formula, symmetry, case, functional, remark, result
HfN, "Fm-3m, No. 225", vanadium interstitial migration, r²SCAN, -, net Bader charge of the V atom in the transition state 0.91 e; magnetic moment of V at the transition state 0 Bohr magnetons; relaxation volume ΔV_rel at the transition state 19.3 Å^3; shortest V-N interatomic distance at the saddle point 1.80 Å; shortest V-Hf interatomic distance at the saddle point 2.27 Å
amorphous In-Zn-O with In:Zn = 2:1, -, "In atom (bonded to 6 O; to 5 O without the defect; 2.54 Å from the defect) at two interstitial H from a split H2 (charge 0; as one H on metal and a hydroxyl; the metals nearest to either H are Zn at 1.6 Å, Zn at 2.4 Å, In at 2.5 Å, Zn at 2.6 Å and In at 2.7 Å)", LAK on r2SCAN geometries, "such values missed their lab check, which had only other elements; a learned potential made the glass; the sign means little, as η is near 1", ¹¹⁵In nuclear quadrupole coupling constant (C_Q) 109 MHz
pristine W(110), -, "C atom (bonded to H, 2 C and Ru, and to W of the surface) of intact adsorbed Ru(EtCp)2, adsorbate coverage of 0.88 per nm²", r2SCAN ΔSCF on r2SCAN+rVV10 geometries, "its lab check passed, but had no case like this; partly dissociated, with a bond stretched by over 18%", BE(C 1s) relative to the Fermi edge with single-line experimental calibration 284.17 eV
SiC, F-43m, "V on Si's site at the C core of the 90° Shockley partial, Burgers vector 1/6⟨112⟩, line along ⟨110⟩, glide plane (111), core structure: glide set, with the double-period reconstruction, one defect per 12.3 Å of line", r²SCAN, this method missed its lab check in Si, "defect–dislocation binding energy at midgap EF, q = 0 at the core and q = +1 in the bulk, positive for attraction 0.71 eV; binding energy to the dislocation in charge state +1 (positive = attractive) 0.54 eV; binding energy to the dislocation in charge state 0 (positive = attractive) 0.92 eV"
amorphous Ga-Zn-O with Ga:Zn = 1:1, -, "O atom (bonded to 1 Ga and 3 Zn at 1.84 to 2.20 Å), pristine structure from quench run 8", HSE06 on r2SCAN geometries, "such values missed their lab check; a learned potential made the glass; the sign means little, as η is near 1", ¹⁷O quadrupole coupling C_Q (eQV_zz/h) -3.52 MHz
Al4AsSb3, "P-43m, No. 215", "Pt_{i}, ordered alloy", r2SCAN+rVV10 with HSE06 band edges, "a lower state may be missing; spin-orbit coupling matters here, and is left out; less sure for a partly filled d or f shell", ε(+/0) − Ev 0.19 eV; Ec − ε(+/0) 1.23 eV
SiHI2 adsorbed on the PF3-precovered Si-terminated NiSi2(111) surface (1.7 PF3/nm²), -, periodic surface cell of 1.15 square nanometres, optB88-vdW//rev-vdW-DF2, the same calculation in rev-vdW-DF2 missed its lab check on clean surfaces; an adsorbed state may be short-lived, "ΔEf (vs. HI(g), SiH4(g), H2(g)) -2.81 eV; ΔΔE_ads vs. clean surface (positive = weaker binding) -0.23 eV"
wurtzite AlN, -, "Si_{Al}–Va_{N} complex, spin magnetic moments of 1 and 0 μB in charge states +1 and 0, respectively", r²SCAN, "such barriers missed their lab check, and real ones can be far lower", "classical barrier to electron trapping by the defect in charge state +1, from configuration-coordinate curves 0.36 eV; Marcus barrier height for electron trapping at the defect with charge +1 0.26 eV; hole capture barrier Eb (classical, CCD, initial charge state q = 0) 1.97 eV; Marcus-theory energy barrier to hole capture, initial charge 0 1.90 eV"
glassy InGaZnO4, -, "O atom (neighbours In at 2.06 Å (which has 4 O), In at 2.07 Å (4 O), In at 2.17 Å (6 O); 2.48 Å from the defect) at an O vacancy (charge +2; the missing O was bonded to 3 In; nearest metals In at 2.1 Å, In at 2.2 Å, In at 2.4 Å, Ga at 3.2 Å and In at 3.3 Å), broadening width 1 eV, energies corrected to reproduce the experimental peak in ZnO", LAK with a full core hole on r2SCAN geometries, such values missed their lab check; a learned potential made the glass, "O K-edge absorption threshold (taken at a cross-section of 0.25 Mb) 531.12 eV; E_centroid (O K-edge XAS, 528–548 eV) 537.93 eV; oxygen K-edge absorption peak energy (1st of 2 peaks) 532.3 eV; energy of the 2nd of 2 maxima in the oxygen K-edge X-ray absorption spectrum 535.7 eV"
monoclinic HfO2, -, "La_{Hf}–Zr_{Hf} complex, in the q = -1 charge state", r²SCAN, such values missed their lab check, "O 1s XPS binding energy shift from the pristine host (initial-state approximation, one atom 0.8 Å away from the defect center) -0.52 eV; O 1s XPS binding energy shift from the pristine host (initial-state approximation, one atom 2.4 Å away from the defect center) -0.19 eV; initial-state O 1s core-level shift (CLS) in binding energy vs. pristine bulk, mean over 2 atoms 2.5 Å from the defect centre -0.47 eV; O 1s XPS binding energy shift from the pristine host (initial-state approximation, one atom 2.9 Å away from the defect center) -0.14 eV; initial-state O 1s core-level binding-energy shift relative to the perfect crystal (single atom 3.0 Å from the defect center, lower value of the 2 inequivalent sites at that distance) -0.26 eV; O 1s BE shift vs. defect-free bulk in the initial-state approximation (single atom 3.0 Å from the defect centre, higher-valued of 2 environments at this distance) -0.20 eV"
NbC, Fm-3m, "Ga migration by the vacancy mechanism, on Nb's site, paired with a vacancy of Nb", r²SCAN, not checked against measurements; activation energies built on it missed their lab check, "barrier to long-range 3D migration 4.21 eV; E_saddle,max (solute hops) − E_min (solute–vacancy pair) 0.73 eV"
α-quartz SiO2(0001) with 9.7 geminal silanols per nm², -, "etch step (*O)SiF3 + HCl(g) + NH3(g) → *OH + NH3(g) + SiClF3(g) (HCl breaking the last Si-O back bond, with NH3 as the proton's relay; once the site has reacted with 1 HF), 1.44 nm² cell", RPBE//r2SCAN+rVV10, r2SCAN+rVV10 missed its lab check on barriers; a barrierless path may exist; a higher saddle may lie on the way; the saddle covers only a later part of the step; the saddle covers only part of the step, "Ea,rev (from adsorbed products) 1.30 eV"
"bond-breaking attack by aqueous HF, with H3O⁺ present, on the Zr–O bond of the Zr-silicate model cluster ZrF3–OSi(OH)3", -, "with 3 extra waters treated explicitly, 1 mol L⁻¹ preassembled etchant, metal first coordinates the incoming group", LC-ωPBE-D3(BJ)/SMD//B3LYP-D4, "this method missed its lab check; includes the metal's uptake of water; the metal may hold too few waters; forms with a further bridge, which can be much lower, were left out", "G_rel of the 4th TS (Zr–O bond-breaking step, 25 °C, separated reactants as reference) -44.8 kJ mol⁻¹; product-complex free energy at 25 °C, referenced to the free reactants -64.7 kJ mol⁻¹"
Ru(EtCp)(dmpd) adsorbed on Ru(10-15) precovered with 1.2 dmpd per nm², -, "1.69 nm² cell, dmpd: 2,4-dimethylpentadienyl", rev-vdW-DF2, this method missed its lab check on clean surfaces, adsorption energy E_ads (negative = bound) -2.17 eV; ΔΔE_ads vs. clean surface (positive = weaker binding) 1.96 eV
180°-rotated stack of CdI2-type monolayer ZnBr2 on monolayer SnS2 with AbC BaC registry, -, "stacking sequence read from the bottom up, capital letters denote anions, lattice-matched by strain", rev-vdW-DF2, not checked against measurements; sensitive to the choice of valence shells, energy measured from that of the AbC AcB stacking sequence 1.73 meV per unit cell; vertical separation between the closest atomic planes of neighboring layers 3.139 Å
"GeO2(110) (rutile, initially clean) + 5.6 HCl(ads) per nm²", -, "reaction HCl(g) → HCl(surface, split or whole), in-plane supercell area: 1.07 nm2", RPBE//r2SCAN+rVV10, not checked against measurements; sensitive to the slab's thickness, "cumulative average reaction energy up to this coverage, starting from zero -0.38 eV; mean reaction energy between 3.7 nm⁻² and this coverage 0.23 eV"
Al2Au, "Fm-3m, No. 225", "Y diffusion by exchange with a vacancy, on the Al sublattice, in a pair with one Al vacancy", RPBE on r2SCAN geometries, not checked against measurements; activation energies built on it missed their lab check, "barrier to long-range 3D migration 0.97 eV; E_saddle,max (solute hops) − E_min (solute–vacancy pair) 0.04 eV"
rutile O2Sn, -, "Ag_{i}, ground-state configuration along the migration path", r²SCAN, not checked against measurements, "lowest principal value of the elastic dipole tensor for q = +1, EF = E_VBM (positive = expansive) 12.8 eV; middle of the three eigenvalues of the elastic dipole P, charge state q = +1, Fermi level pinned at the VBM, P > 0 for expansion 17.6 eV; largest elastic dipole eigenvalue at charge +1, Fermi energy at the valence-band maximum (positive if the lattice expands) 17.6 eV"
Gd-doped polar orthorhombic HfO2 (Pca2₁) with Gd on 6.25% of cation sites and charge-compensating vacancies on 1.56% of O sites, -, "(111) film, εxx = εyy = -1%, single SQS cell (Hf30Gd2O63), lowest unconstrained switching pathway found, 32 f.u. switched", PBEsol, not checked against measurements, ferroelectric switching barrier 34.4 meV per formula unit
the reaction Cu(P(CH3)3)* → Cu* + P(CH3)3* on Al/Cu-terminated η2-CuAl(001) (axes b < c < a), -, -, rev-vdW-DF2, this method missed its lab check, "intrinsic activation energy of the surface step, from the adsorbed reactant 0.83 eV"
a shorted capacitor of wurtzite Al0.67Sc0.33N (0001) between Ti-ended TiN(111) electrodes, -, "8 cation planes thick, ordered alloy with zigzag chains of the rarer cation, rock-salt TiN strained to fit the film, abrupt single-domain model, with 1/3 H added for each outermost cation at its top interface, polarized away from the top interface, planes counted from the interface that the polarization points away from", r2SCAN+rVV10, not checked against measurements; the electrode is strained by up to 5.6%, out-of-plane polar cation–anion displacement in cation layer 1 0.62 Å; out-of-plane polar cation–anion displacement in cation layer 2 0.53 Å; out-of-plane polar cation–anion displacement in cation layer 3 0.53 Å; out-of-plane polar cation–anion displacement in cation layer 4 0.54 Å; out-of-plane polar cation–anion displacement in cation layer 5 0.54 Å; out-of-plane polar cation–anion displacement in cation layer 6 0.54 Å
Al7N8Sc, "Cm, No. 8", "Nb_{Al}, chemically ordered alloy, 2a site, 4 N neighbors, mean bond length 1.91 Å, elemental reservoirs", r2SCAN with HSE06 band edges, not checked against measurements, formation energy for EF in the middle of the band gap 2.38 eV; most stable charge state with the Fermi level at midgap 2 e
"Si(111), with one OH on each top Si atom", -, "etch step (*Si)3Si(OH) + HF(g) + H2O(g) → (*Si)2SiF(OH) + *SiH + H2O(g) (HF breaking the Si-Si back bond, with H2O as the proton's relay), 1.15 nm² cell", HSE06-D3(BJ)//r2SCAN+rVV10, "its k-points omit Γ, so the gap may be too wide", "calculated thin-slab energy gap before the reaction step, taking surface states into account 1.74 eV; highest occupied level of the slab relative to the vacuum level before reaction -4.92 eV; energy of the lowest unoccupied state of the initial slab, referenced to vacuum -3.18 eV; calculated electronic gap of the thin product slab (surface states included, no gas-phase products present) 1.74 eV; E_HOMO − E_vac of the slab (after the step, any gaseous product desorbed) -5.24 eV; slab LUMO energy vs. vacuum after reaction, with any gas-phase product removed -3.50 eV"
O vacancy near the amorphous Y2O3/amorphous SiO2 interface, -, "1.3 Å from interface 1 in a-Y2O3, coordinated by 4 Y", HSE06, one site in one model; not converged with the cell's size; a lower structure may be missing; this method missed its lab check, U_eff (q = +1) 0.47 eV
β-Si3N4(10-10) functionalized with NH2 at 4.5/nm² and NH at 4.5/nm², -, "band of the scissor of NH2 bonded to Si (the lower in wavenumber of 2 such; one mode per cell) at the reacting site after the step N-H* + Hf(NMe2)4 → N-Hf(NMe2)3* + HNMe2, slab model with a cell area of 1.3 nm²", r2SCAN+rVV10, such values missed their lab check in r2SCAN+rVV10; the product may have lower forms, ω_harm 1563 cm⁻¹; harmonic vibrational frequency upon H-to-D isotopic substitution 1171 cm⁻¹
perovskite CaTiO3 with 1 Ca replaced by Ba and 1 Ti by Zr in a supercell of 8 formula units, -, "single SQS, zero stress, space group P1, pseudocubic axes with a ≤ b ≤ c", PBEsol on r2SCAN+rVV10 geometries, not checked against measurements, average titanium Born charge along a 6.56 e; mean Born effective charge Z*bb of Ti 6.03 e; Born effective charge along c averaged over all Ti ions 5.78 e; average zirconium Born charge along a 6.23 e; mean Born effective charge Z*bb of Zr 6.33 e; Born effective charge along c averaged over all Zr ions 6.21 e
"Ge(111), with one H on each top Ge atom", -, "etch step (*Ge)GeH2F + HCl(g) → *GeH + GeH2ClF(g) (HCl breaking the last Ge-Ge back bond), 1.25 nm² cell", HSE06-D3(BJ)//r2SCAN+rVV10, not checked against measurements, adsorption energy ΔE_ads of the unreacted species (more negative = more strongly bound) -0.35 eV; reaction energy from separated reactants to separated products 0.00 eV; ΔE_rxn from isolated reactants to adsorbed products (before desorption) -0.28 eV; E_des of the gaseous product 0.28 eV
H_i near the HfO2/GaAs(110) interface, -, "5.4 Å into the amorphous HfO2 from interface 1, the upper (110) face of GaAs against HfO2, bonded to 1 O at charge +1, bonded to 2 Hf at charge -1", HSE06, "one site in one model; one charge is only metastable; the H stays a proton, with its electrons on the stack's own atoms; this method missed its lab check; includes rebonding", defect level above the GaAs VBM for a change of charge from 0 to +1 with atoms frozen in the initial-state geometry 0.36 eV; ionic relaxation energy in charge state +1 after a vertical transition from charge state 0 1.24 eV; ΔQ (+1/0) 15.7 amu^½ Å
AlP (F-43m) with C on 6.25% of the P sites (1.5×10²¹ cm⁻³), -, "periodic array of neutral dopants, at the undoped r2SCAN lattice, no spin-orbit coupling", r²SCAN, not checked against measurements, "depth of the Fermi level below the VBM (pristine host, same hole density, compensating jellium) 0.206 eV"
"elementary step HCl* → Cl* + H* on the (110) surface of RhAl terminated by both Al and Rh, pre-covered with 6.9 Cl per nm²", -, periodic surface cell of 1.01 square nanometres, rev-vdW-DF2, this method missed its lab check on clean surfaces' barriers; any barrier to entering the layer is left out, saddle-point energy with respect to the gaseous reactant -0.05 eV
amorphous In-Zn oxide (In:Zn = 1:2), -, "O atom (bonded to 4 In; 3.43 Å from the defect) at an O vacancy holding two H (charge 0; as two H on metals; the missing O was bonded to 2 In and 2 Zn; nearest metals Zn at 1.9 Å, In at 2.4 Å, Zn at 2.6 Å, In at 2.8 Å and Zn at 3.0 Å)", r²SCAN, such values missed their lab check; a learned potential made the glass, ¹⁷O quadrupole coupling C_Q (eQV_zz/h) 2.12 MHz; quadrupolar asymmetry 0.54
rock-salt CaO with 2 Sr for Ca in 16 formula units, -, "one quasi-random cell, stress-free, space group Fmmm, pseudocubic axes a ≤ b ≤ c", PBEsol on r2SCAN+rVV10 geometries, not checked against measurements, average oxygen Born charge along a -2.37 e; mean Born effective charge Z*bb of O -2.37 e; Born effective charge along c averaged over all O ions -2.37 e